Relaxed structures from a DFT study of As on Si's site near the interface of SiO2 on Si(001) (model 3)

They can include metastable forms and reference structures, such as a clean host or a free molecule. Learned potentials proposed many of the starting structures, and made any amorphous part.

A periodic cell (AsH6O69Si132, charge -1), relaxed in r2SCAN:
208
Lattice="10.8886 0 0 0 10.8886 0 0.5359 0.1607 30.0152" pbc="T T T"
O 2.86 7.972 0.09
Si 4.257 8.925 0.136
O 8.242 2.643 0.239
Si 4.418 4.136 0.58
Si 1.653 7.018 0.615
Si 1.265 1.43 0.733
Si 7.151 1.499 0.751
Si 9.353 3.723 0.814
Si 7.489 7.358 0.804
Si 9.169 9.098 0.76
O 3.681 10.351 0.801
Si 2.808 5.351 1.859
Si 2.8 0.186 1.968
Si 5.656 2.786 2.043
Si 8.337 5.497 1.969
Si 5.6 8.12 1.979
Si 0.127 8.202 1.968
Si 8.257 10.82 2.092
Si 10.854 2.636 2.206
Si 1.47 4.063 3.34
Si 4.237 6.702 3.277
Si 1.505 9.575 3.31
Si 4.225 1.435 3.368
Si 6.986 4.149 3.398
Si 9.731 6.788 3.372
Si 6.828 9.518 3.414
Si 9.595 1.229 3.521
Si 2.88 8.141 4.615
Si 2.841 2.745 4.735
Si 0.17 5.437 4.746
Si 5.556 5.431 4.743
Si 8.291 8.161 4.694
Si 5.54 0.038 4.754
Si 8.286 2.72 4.766
Si 0.16 10.829 4.793
Si 1.496 1.357 6.099
Si 6.917 1.375 6.121
Si 4.217 4.08 6.112
Si 9.683 4.068 6.096
Si 1.541 6.818 6.062
Si 6.936 6.809 6.077
Si 4.184 9.512 6.053
Si 9.655 9.478 6.111
Si 8.302 5.434 7.429
Si 0.151 8.136 7.443
Si 5.57 8.181 7.43
Si 2.845 10.87 7.441
Si 8.305 10.887 7.449
Si 0.142 2.71 7.468
Si 5.566 2.723 7.476
Si 2.875 5.462 7.458
Si 4.203 1.353 8.796
Si 9.659 1.354 8.833
Si 1.515 4.077 8.806
Si 6.951 4.086 8.815
Si 4.233 6.824 8.828
Si 9.677 6.775 8.793
Si 1.484 9.516 8.809
Si 6.923 9.541 8.805
Si 8.298 8.146 10.118
Si 2.879 2.722 10.171
Si 8.298 2.728 10.195
Si 11.034 5.418 10.159
Si 5.606 5.453 10.176
Si 2.854 8.184 10.184
Si 5.557 10.918 10.161
Si 11.027 10.873 10.181
Si 1.524 1.353 11.523
Si 6.886 1.394 11.546
Si 4.254 4.087 11.537
Si 1.509 6.77 11.517
Si 6.973 6.811 11.536
Si 9.631 9.491 11.493
Si 4.202 9.582 11.533
Si 9.685 4.084 11.55
Si 10.968 8.086 12.831
Si 5.592 8.219 12.822
Si 8.225 10.843 12.81
Si 11.068 2.708 12.868
Si 2.917 5.451 12.891
Si 8.334 5.453 12.925
Si 5.577 2.776 12.985
Si 2.862 10.926 12.952
Si 9.606 1.313 14.074
Si 1.438 9.435 14.128
Si 1.573 4.061 14.231
Si 4.289 6.891 14.209
Si 9.674 6.793 14.337
Si 6.899 9.528 14.258
Si 4.217 1.416 14.379
Si 6.981 4.162 14.35
Si 10.898 10.756 15.388
Si 8.392 2.679 15.54
Si 2.823 8.178 15.523
Si 11.114 5.395 15.602
Si 8.278 8.203 15.646
Si 3.069 2.986 15.749
Si 5.779 5.768 15.657
Si 5.596 10.911 15.677
O 1.087 0.889 16.09
Si 10.13 3.645 16.792
Si 7.279 1.156 16.933
Si 4.232 4.639 16.87
Si 1.803 6.57 16.902
Si 4.009 9.643 16.882
Si 9.42 9.767 16.911
Si 0.854 2.013 17.233
O 2.367 2.613 17.244
Si 6.921 7.147 17.255
O 3.026 5.614 17.436
O 8.362 10.915 17.445
H 3.101 10.574 17.61
O 5.022 4.009 18.148
O 6.761 1.999 18.234
H 9.736 4.014 18.165
O 1.089 7.218 18.218
O 10.008 9.007 18.243
Si 5.382 8.555 18.377
O 0.367 1.219 18.554
Si 6.324 3.414 18.886
O 7.569 4.464 18.889
O 9.57 6.446 18.946
Si 10.628 7.686 18.962
Si 7.991 6.033 19.119
O 5.999 9.836 19.228
O 4.758 7.543 19.52
Si 10.95 1.24 20.136
O 9.351 1.175 20.446
O 5.869 3.143 20.395
O 11.041 8.129 20.462
O 4.681 0.812 20.742
O 0.69 2.604 20.705
O 7.715 6.329 20.704
Si 5.667 10.423 20.709
O 0.719 10.775 20.754
O 3.278 2.978 21.01
Si 4.559 7.694 21.129
Si 4.739 2.356 21.237
O 7.056 10.915 21.344
O 1.621 4.975 21.427
Si 10.94 9.444 21.404
O 3.038 7.288 21.487
O 4.927 9.227 21.527
Si 8.614 0.282 21.597
Si 1.811 3.356 21.588
O 9.361 9.733 21.644
O 5.52 6.708 21.959
Si 7.009 6.127 22.159
Si 2.354 6.093 22.343
O 6.966 4.575 22.624
O 5.228 2.521 22.771
O 0.79 9.177 22.804
O 8.787 1.05 22.994
O 1.577 2.836 23.095
O 3.508 5.301 23.149
O 7.725 6.982 23.329
O 1.352 6.709 23.441
Si 6.21 3.515 23.605
H 1.99 3.287 23.841
Si 0.664 8.068 23.973
O 10.02 7.735 24.253
O 7.255 2.605 24.423
Si 8.133 1.247 24.458
O 5.337 4.356 24.674
Si 3.942 5.163 24.698
Si 8.57 7.231 24.69
O 7.235 10.819 24.789
O 2.725 4.284 25.328
O 1.35 8.616 25.307
O 4.109 6.623 25.36
O 9.372 1.443 25.472
O 8.681 5.83 25.505
O 7.938 8.393 25.623
O 5.434 8.94 25.641
H 2.782 10.648 25.778
Si 6.903 9.627 25.852
O 0.786 2.685 26.174
Si 4.59 7.773 26.406
Si 2.14 9.493 26.415
Si 10.163 2.246 26.626
Si 2.064 3.568 26.629
O 9.34 3.614 26.93
Si 8.935 5.186 26.975
O 3.282 8.5 27.034
O 3.212 2.635 27.276
O 7.004 10.296 27.323
O 5.8 1.928 27.444
O 5.086 4.503 27.361
O 5.516 7.055 27.531
O 1.107 10.02 27.539
O 1.624 4.74 27.638
O 10.168 6.005 27.667
O 7.571 5.356 27.819
O 10.321 1.208 27.863
Si 4.69 3.002 27.867
Si 6.003 5.619 28.106
As 5.824 0.244 28.387
Si 0.523 5.466 28.569
Si 11.049 10.827 28.578
O 9.99 9.78 29.221
O 1.28 6.649 29.354
H 7.717 7.304 29.385
O 7.08 0.79 29.525
O 4.53 3.155 29.487
O 10.803 4.355 29.563
O 5.747 5.462 29.71
O 1.034 0.477 29.817
H 2.371 2.602 29.843

A periodic cell (AsH6O69Si132, charge -1), relaxed in r2SCAN:
208
Lattice="10.8886 0 0 0 10.8886 0 0.5359 0.1607 30.0152" pbc="T T T"
O 2.814 8.238 0.164
O 8.323 2.806 0.306
Si 4.414 4.14 0.581
Si 1.67 7.127 0.573
Si 3.954 9.367 0.611
Si 1.302 1.311 0.704
Si 9.144 9.127 0.74
Si 7.452 7.412 0.777
Si 7.154 1.797 0.92
Si 9.46 3.845 0.869
Si 2.836 5.448 1.825
Si 5.578 8.252 1.948
Si 8.259 0.026 2.018
Si 2.86 0.088 1.968
Si 8.34 5.587 2.009
Si 0.101 8.246 1.959
Si 0.064 2.65 2.178
Si 5.66 2.97 2.212
Si 4.226 1.464 3.349
Si 1.502 4.133 3.316
Si 4.215 6.814 3.263
Si 1.458 9.633 3.334
Si 9.731 6.86 3.4
Si 6.853 9.626 3.389
Si 9.596 1.311 3.484
Si 6.984 4.323 3.505
Si 2.845 8.211 4.63
Si 2.848 2.793 4.713
Si 0.172 5.477 4.738
Si 8.28 8.237 4.698
Si 5.539 0.097 4.757
Si 8.286 2.797 4.761
Si 5.542 5.593 4.794
Si 0.122 10.906 4.797
Si 1.484 1.425 6.091
Si 6.917 1.442 6.113
Si 4.208 4.15 6.093
Si 9.684 4.121 6.103
Si 1.525 6.862 6.067
Si 6.932 6.92 6.125
Si 4.177 9.571 6.058
Si 9.633 9.553 6.117
Si 2.829 0.041 7.433
Si 8.294 5.49 7.431
Si 11.017 8.187 7.436
Si 8.283 0.059 7.46
Si 0.133 2.761 7.477
Si 5.559 2.791 7.461
Si 2.858 5.505 7.46
Si 5.553 8.261 7.466
Si 4.192 1.412 8.785
Si 9.648 1.402 8.84
Si 1.503 4.122 8.816
Si 6.943 4.135 8.814
Si 9.665 6.825 8.798
Si 4.219 6.864 8.832
Si 1.471 9.562 8.8
Si 6.909 9.608 8.83
Si 8.28 8.188 10.124
Si 5.534 0.088 10.168
Si 2.864 2.76 10.175
Si 8.28 2.767 10.199
Si 5.59 5.487 10.179
Si 11.016 5.457 10.163
Si 2.832 8.22 10.18
Si 11.011 10.907 10.181
Si 1.51 1.38 11.522
Si 4.241 4.114 11.543
Si 1.495 6.799 11.519
Si 6.958 6.84 11.536
Si 9.619 9.522 11.499
Si 4.184 9.617 11.528
Si 6.869 1.432 11.556
Si 9.67 4.115 11.552
Si 10.951 8.105 12.834
Si 5.569 8.241 12.816
Si 8.204 10.866 12.813
Si 11.046 2.726 12.868
Si 2.896 5.471 12.894
Si 8.313 5.473 12.926
Si 5.554 2.796 12.998
Si 2.839 10.946 12.953
Si 9.587 1.328 14.081
Si 1.424 9.447 14.13
Si 1.555 4.067 14.231
Si 4.271 6.907 14.206
Si 9.659 6.803 14.335
Si 6.881 9.535 14.255
Si 4.194 1.421 14.389
Si 6.964 4.172 14.352
Si 10.875 10.756 15.388
Si 2.806 8.187 15.526
Si 8.366 2.685 15.551
Si 11.091 5.393 15.598
Si 5.75 5.765 15.648
Si 8.257 8.201 15.641
Si 5.569 10.9 15.678
Si 3.034 2.979 15.763
O 1.069 0.888 16.084
Si 10.111 3.642 16.798
Si 7.25 1.141 16.926
Si 4.203 4.635 16.864
Si 1.78 6.569 16.889
Si 4.004 9.623 16.909
Si 9.398 9.758 16.914
Si 0.818 1.994 17.242
Si 6.911 7.118 17.241
O 2.33 2.603 17.258
O 3.003 5.618 17.428
O 8.339 10.908 17.44
H 3.101 10.555 17.642
O 4.989 3.999 18.139
O 6.702 1.96 18.227
H 9.736 4.015 18.174
O 1.061 7.214 18.198
O 9.972 8.987 18.245
Si 5.387 8.508 18.39
O 11.184 1.165 18.532
Si 6.279 3.379 18.877
O 7.541 4.407 18.85
O 9.545 6.414 18.921
Si 10.598 7.659 18.952
Si 7.972 5.973 19.093
O 6.014 9.778 19.245
O 4.794 7.47 19.526
Si 10.902 1.179 20.124
O 5.81 3.104 20.381
O 9.313 1.11 20.481
O 11.022 8.076 20.452
O 0.642 2.557 20.65
O 4.67 0.741 20.728
O 7.695 6.223 20.679
Si 5.659 10.354 20.727
O 0.689 10.72 20.737
O 3.226 2.885 21.002
Si 4.582 7.606 21.138
Si 4.697 2.287 21.223
O 1.57 4.907 21.396
Si 10.932 9.384 21.405
O 7.036 10.845 21.39
O 3.061 7.175 21.464
O 4.92 9.148 21.53
Si 8.598 0.203 21.637
Si 1.755 3.285 21.563
O 9.352 9.659 21.659
O 5.538 6.623 21.98
Si 7.021 6.006 22.147
Si 2.348 5.995 22.313
O 6.962 4.45 22.614
O 5.189 2.436 22.756
O 0.808 9.11 22.788
O 8.779 0.936 23.052
O 1.473 2.744 23.051
O 3.469 5.119 23.083
O 7.816 6.828 23.277
O 1.404 6.65 23.436
Si 6.188 3.405 23.599
H 1.918 3.116 23.823
Si 0.709 8.007 23.97
O 10.075 7.64 24.251
O 7.186 2.46 24.438
Si 8.07 1.1 24.498
Si 3.863 4.962 24.64
O 5.321 4.275 24.651
Si 8.625 7.103 24.653
O 7.174 10.666 24.8
O 5.422 8.44 25.171
O 2.712 3.996 25.257
O 1.382 8.589 25.297
O 3.839 6.377 25.377
O 8.761 5.703 25.477
O 7.947 8.258 25.542
O 9.275 1.337 25.558
Si 6.725 9.336 25.668
H 2.826 10.616 25.764
O 0.773 2.549 26.191
Si 4.563 7.547 26.242
Si 2.226 9.439 26.396
Si 2.063 3.426 26.633
Si 10.151 2.14 26.655
O 3.391 8.433 26.938
O 9.387 3.537 26.987
Si 9.01 5.122 26.972
O 6.302 9.737 27.13
O 3.185 2.529 27.351
O 5.363 4.069 27.398
O 5.464 6.752 27.35
O 5.464 1.372 27.636
O 1.653 4.672 27.581
O 10.245 5.971 27.632
O 1.21 9.949 27.565
O 7.657 5.33 27.821
O 10.345 1.105 27.893
Si 4.665 2.72 28.022
Si 6.054 5.399 28.027
As 6.505 0.155 28.506
Si 0.632 5.498 28.524
Si 11.093 10.717 28.576
O 1.445 6.715 29.23
O 10.002 9.666 29.168
O 5.09 10.249 29.32
H 7.71 7.295 29.365
O 4.381 3.154 29.577
O 10.931 4.507 29.648
O 5.76 5.383 29.637
H 2.326 2.417 29.714
O 0.984 0.331 29.899
O 6.573 1.565 29.879

A periodic cell (AsH6O69Si132, charge -1), relaxed in r2SCAN:
208
Lattice="10.8886 0 0 0 10.8886 0 0.5359 0.1607 30.0152" pbc="T T T"
O 8.353 3.23 0.047
Si 7.093 2.146 0.113
O 2.777 8.191 0.227
Si 4.382 4.111 0.637
Si 1.636 7.083 0.598
Si 3.875 9.347 0.609
Si 1.267 1.305 0.721
O 7.822 0.819 0.813
Si 7.446 7.371 0.783
Si 9.176 9.02 0.754
Si 9.525 3.977 0.88
Si 2.791 5.406 1.829
Si 5.564 8.255 1.913
Si 2.83 0.081 1.98
Si 5.715 2.839 2.035
Si 0.101 8.182 1.995
Si 8.357 10.793 2.04
Si 8.345 5.603 2.067
Si 10.897 2.629 2.179
Si 4.201 6.791 3.229
Si 4.251 1.457 3.3
Si 1.468 4.097 3.322
Si 1.449 9.602 3.341
Si 6.966 4.211 3.417
Si 6.828 9.612 3.382
Si 9.585 1.284 3.509
Si 9.711 6.859 3.461
Si 2.846 8.182 4.625
Si 5.518 0.083 4.744
Si 2.855 2.763 4.685
Si 5.548 5.527 4.72
Si 8.263 8.242 4.719
Si 8.268 2.769 4.759
Si 0.16 5.451 4.757
Si 0.123 10.881 4.806
Si 1.489 1.41 6.085
Si 6.899 1.42 6.109
Si 4.201 4.135 6.066
Si 9.662 4.098 6.105
Si 1.518 6.845 6.069
Si 6.908 6.877 6.091
Si 9.621 9.549 6.132
Si 4.165 9.556 6.051
Si 5.547 2.78 7.45
Si 8.278 5.477 7.424
Si 5.543 8.233 7.445
Si 11.008 8.174 7.437
Si 2.821 10.913 7.433
Si 8.27 0.053 7.467
Si 11.014 2.743 7.47
Si 2.857 5.487 7.45
Si 4.184 1.402 8.78
Si 9.639 1.395 8.842
Si 1.495 4.11 8.806
Si 6.929 4.123 8.81
Si 9.652 6.812 8.793
Si 4.21 6.852 8.825
Si 1.461 9.552 8.801
Si 6.896 9.585 8.82
Si 8.272 8.178 10.121
Si 5.528 0.075 10.161
Si 2.856 2.752 10.17
Si 8.272 2.763 10.198
Si 11.01 5.449 10.156
Si 5.582 5.481 10.176
Si 2.825 8.211 10.177
Si 11.002 10.9 10.181
Si 1.502 1.376 11.521
Si 4.231 4.11 11.539
Si 1.486 6.795 11.517
Si 6.95 6.835 11.535
Si 9.609 9.516 11.497
Si 4.176 9.612 11.526
Si 6.862 1.424 11.552
Si 9.663 4.112 11.55
Si 10.945 8.105 12.834
Si 5.564 8.241 12.816
Si 8.198 10.863 12.814
Si 11.041 2.726 12.867
Si 2.89 5.47 12.893
Si 8.307 5.473 12.926
Si 5.548 2.794 12.992
Si 2.834 10.944 12.953
Si 9.583 1.328 14.079
Si 1.416 9.45 14.132
Si 1.549 4.071 14.231
Si 4.266 6.908 14.206
Si 9.652 6.807 14.336
Si 6.873 9.539 14.259
Si 4.189 1.424 14.388
Si 6.957 4.174 14.35
Si 10.87 10.762 15.393
Si 8.361 2.689 15.546
Si 2.801 8.19 15.526
Si 11.087 5.401 15.598
Si 8.251 8.207 15.646
Si 5.749 5.771 15.653
Si 5.565 10.91 15.683
Si 3.032 2.988 15.762
O 1.059 0.891 16.101
Si 10.101 3.653 16.794
Si 7.248 1.155 16.932
Si 4.202 4.642 16.869
Si 1.777 6.575 16.891
Si 3.995 9.633 16.906
Si 9.391 9.767 16.916
Si 0.813 2.012 17.245
O 2.326 2.617 17.257
Si 6.905 7.132 17.253
O 3 5.623 17.433
O 8.334 10.917 17.447
H 3.09 10.562 17.64
O 4.99 4.012 18.148
O 6.716 1.985 18.234
H 9.714 4.026 18.167
O 1.06 7.222 18.202
O 9.972 9.001 18.249
Si 5.377 8.527 18.393
O 11.19 1.207 18.554
Si 6.282 3.4 18.889
O 7.537 4.438 18.889
O 9.545 6.432 18.938
Si 10.6 7.675 18.956
Si 7.97 6.004 19.117
O 5.997 9.801 19.251
O 4.781 7.495 19.536
Si 10.908 1.21 20.142
O 5.815 3.119 20.393
O 9.318 1.139 20.497
O 11.028 8.099 20.455
O 0.649 2.576 20.697
O 7.708 6.277 20.708
Si 5.656 10.376 20.735
O 0.694 10.745 20.744
O 4.669 0.764 20.756
O 3.236 2.915 21.034
Si 4.574 7.634 21.145
Si 4.707 2.311 21.244
O 1.58 4.934 21.425
Si 10.936 9.408 21.405
O 7.039 10.862 21.39
O 3.052 7.215 21.484
O 4.921 9.172 21.545
Si 8.599 0.224 21.641
Si 1.767 3.313 21.595
O 9.357 9.682 21.664
O 5.532 6.652 21.989
Si 7.019 6.049 22.166
Si 2.346 6.033 22.337
O 6.974 4.488 22.616
O 5.209 2.468 22.776
O 0.814 9.137 22.789
O 8.772 0.952 23.061
O 1.501 2.79 23.095
O 3.483 5.181 23.111
O 7.766 6.867 23.339
O 1.391 6.677 23.459
Si 6.206 3.447 23.608
H 1.952 3.188 23.849
Si 0.692 8.041 23.973
O 10.046 7.698 24.232
Si 8.099 1.16 24.515
O 7.216 2.517 24.452
O 5.347 4.318 24.664
Si 3.913 5.053 24.66
Si 8.618 7.147 24.689
O 7.189 10.742 24.867
O 2.748 4.123 25.307
O 4.004 6.511 25.325
O 1.351 8.616 25.309
O 9.322 1.385 25.547
O 8.794 5.764 25.526
O 7.95 8.299 25.601
O 5.427 8.74 25.622
Si 6.864 9.481 25.858
H 2.851 10.577 25.854
O 0.777 2.623 26.204
Si 4.54 7.61 26.396
Si 2.168 9.428 26.454
Si 2.062 3.507 26.645
Si 10.163 2.185 26.672
O 9.376 3.568 26.993
Si 8.992 5.145 27.018
O 3.263 8.367 27.041
O 3.155 2.572 27.361
O 5.312 4.087 27.426
O 6.935 10.036 27.364
O 5.403 6.778 27.492
O 1.65 4.757 27.578
O 1.129 9.967 27.574
O 5.385 1.349 27.724
O 10.198 5.969 27.749
O 7.605 5.35 27.805
O 10.329 1.144 27.91
Si 4.622 2.739 28.05
Si 6.021 5.396 28.091
Si 0.662 5.575 28.562
Si 11.034 10.734 28.607
As 6.344 0.172 28.713
O 1.458 6.841 29.175
O 9.956 9.67 29.193
O 4.828 10.153 29.18
H 7.717 7.223 29.375
O 4.387 3.093 29.621
H 2.295 2.399 29.722
O 5.738 5.35 29.692
O 11.169 4.638 29.805
O 0.946 0.323 29.923

A periodic cell (AsH6O69Si132, charge -1), relaxed in r2SCAN:
208
Lattice="10.8886 0 0 0 10.8886 0 0.5359 0.1607 30.0152" pbc="T T T"
Si 7.583 1.573 0.075
O 8.433 2.992 0.177
O 2.716 8.197 0.231
Si 1.555 7.126 0.619
Si 3.847 9.335 0.553
Si 1.267 1.294 0.7
Si 4.279 4.251 0.653
Si 9.109 9.107 0.732
O 6.14 2.013 0.808
Si 7.425 7.409 0.757
Si 9.545 3.935 0.878
Si 8.23 0.029 1.9
Si 2.724 5.497 1.875
Si 5.543 8.284 1.879
Si 2.823 0.069 1.954
Si 5.516 2.885 2.046
Si 8.325 5.595 1.994
Si 10.906 8.236 1.977
Si 0.058 2.647 2.182
Si 4.2 6.828 3.229
Si 4.179 1.427 3.348
Si 1.47 4.114 3.348
Si 6.974 4.174 3.347
Si 1.429 9.598 3.316
Si 6.841 9.643 3.317
Si 9.567 1.26 3.414
Si 9.671 6.855 3.424
Si 2.829 8.193 4.618
Si 5.522 0.065 4.725
Si 8.277 2.741 4.705
Si 2.822 2.769 4.721
Si 0.13 5.465 4.742
Si 5.533 5.49 4.67
Si 8.218 8.238 4.681
Si 0.089 10.88 4.762
Si 4.163 9.547 6.038
Si 1.452 1.388 6.074
Si 6.897 1.416 6.081
Si 4.199 4.13 6.064
Si 9.647 4.082 6.075
Si 1.503 6.845 6.053
Si 6.897 6.844 6.053
Si 9.6 9.534 6.093
Si 8.262 0.041 7.44
Si 5.549 2.771 7.435
Si 2.845 5.485 7.436
Si 8.267 5.457 7.402
Si 5.53 8.2 7.418
Si 10.993 8.174 7.415
Si 2.814 10.906 7.415
Si 10.994 2.733 7.455
Si 4.179 1.392 8.762
Si 9.626 1.38 8.827
Si 1.485 4.098 8.787
Si 6.926 4.111 8.801
Si 4.2 6.84 8.816
Si 9.644 6.799 8.768
Si 1.453 9.543 8.784
Si 6.889 9.565 8.787
Si 5.524 0.057 10.138
Si 11.004 5.44 10.139
Si 8.267 8.166 10.1
Si 2.852 2.743 10.153
Si 8.265 2.75 10.189
Si 5.576 5.47 10.165
Si 2.817 8.203 10.165
Si 10.996 10.891 10.167
Si 1.5 1.367 11.506
Si 6.857 1.406 11.538
Si 4.227 4.097 11.528
Si 9.66 4.102 11.537
Si 1.48 6.784 11.505
Si 6.947 6.827 11.521
Si 9.605 9.503 11.481
Si 4.172 9.601 11.513
Si 10.942 8.096 12.825
Si 5.565 8.233 12.806
Si 8.199 10.851 12.803
Si 11.042 2.718 12.854
Si 2.889 5.46 12.882
Si 8.306 5.465 12.914
Si 2.833 10.936 12.94
Si 5.545 2.78 12.981
Si 9.587 1.317 14.068
Si 1.416 9.443 14.123
Si 1.549 4.06 14.222
Si 4.27 6.897 14.195
Si 6.958 4.163 14.338
Si 9.65 6.796 14.329
Si 6.874 9.53 14.253
Si 4.188 1.413 14.381
Si 10.871 10.752 15.391
Si 8.365 2.678 15.533
Si 2.805 8.181 15.512
Si 11.088 5.388 15.591
Si 5.753 5.762 15.646
Si 8.249 8.196 15.643
Si 5.567 10.902 15.68
Si 3.034 2.979 15.754
O 1.052 0.872 16.122
Si 10.101 3.639 16.789
Si 7.253 1.151 16.928
Si 4.208 4.631 16.863
Si 1.783 6.564 16.877
Si 3.995 9.622 16.9
Si 9.39 9.756 16.911
O 2.329 2.611 17.25
Si 0.817 2.003 17.258
Si 6.906 7.125 17.254
O 3.005 5.613 17.422
O 8.338 10.911 17.443
H 3.087 10.552 17.629
O 4.999 4.007 18.144
O 6.733 1.991 18.231
H 9.7 4.018 18.156
O 1.069 7.22 18.186
O 9.979 8.996 18.246
Si 5.376 8.521 18.392
O 11.218 1.221 18.588
Si 6.292 3.402 18.889
O 7.541 4.448 18.902
O 9.559 6.427 18.927
Si 10.613 7.67 18.947
Si 7.983 6.011 19.126
O 5.996 9.798 19.247
O 4.785 7.491 19.538
Si 10.938 1.197 20.177
O 5.829 3.123 20.395
O 11.052 8.083 20.447
O 9.347 1.125 20.527
O 7.747 6.297 20.722
Si 5.673 10.368 20.737
O 4.698 0.764 20.775
O 0.684 2.55 20.76
O 0.716 10.72 20.764
O 3.27 2.903 21.092
Si 4.591 7.628 21.15
Si 4.748 2.308 21.27
Si 10.953 9.379 21.412
O 7.062 10.84 21.385
O 1.613 4.918 21.468
O 3.072 7.205 21.501
O 4.935 9.167 21.548
Si 1.8 3.299 21.649
Si 8.619 0.193 21.653
O 9.371 9.648 21.657
O 5.56 6.65 21.985
Si 7.054 6.071 22.181
Si 2.386 6.022 22.368
O 7.032 4.508 22.626
O 5.291 2.463 22.788
O 0.81 9.097 22.805
O 8.788 0.89 23.086
O 3.542 5.183 23.129
O 1.54 2.792 23.155
O 7.769 6.909 23.366
O 1.437 6.661 23.499
Si 6.282 3.451 23.618
H 1.989 3.209 23.9
Si 0.713 8.016 24.005
O 10.076 7.645 24.285
O 7.305 2.533 24.46
Si 8.17 1.165 24.55
O 5.419 4.31 24.681
Si 4.003 5.075 24.67
Si 8.62 7.154 24.727
O 7.253 10.785 24.999
O 2.833 4.177 25.348
O 4.15 6.544 25.301
O 1.378 8.617 25.326
O 9.439 1.404 25.52
O 8.729 5.75 25.545
O 7.999 8.322 25.659
O 5.49 8.812 25.754
H 2.923 10.524 25.911
Si 6.943 9.519 25.986
O 0.873 2.662 26.21
Si 4.622 7.612 26.433
Si 2.22 9.377 26.491
Si 10.263 2.193 26.662
Si 2.175 3.507 26.672
O 9.434 3.552 26.997
Si 9.037 5.128 27.017
O 3.289 8.281 27.058
O 3.292 2.539 27.32
O 5.437 4.073 27.493
O 5.503 6.767 27.504
O 7.055 10.064 27.501
O 10.299 5.955 27.638
O 1.2 9.905 27.63
O 1.776 4.724 27.653
O 10.47 1.135 27.872
O 7.708 5.327 27.91
O 5.576 1.429 28.037
Si 4.686 2.766 28.138
Si 6.111 5.403 28.146
Si 0.7 5.547 28.54
Si 11.075 10.702 28.608
As 6.416 10.952 28.909
O 9.947 9.668 29.15
O 4.779 10.062 29.086
O 1.429 6.824 29.196
H 7.703 7.289 29.342
H 2.272 2.322 29.632
O 4.269 3.257 29.632
O 11.102 4.594 29.728
O 5.768 5.402 29.738
O 0.915 0.284 29.971
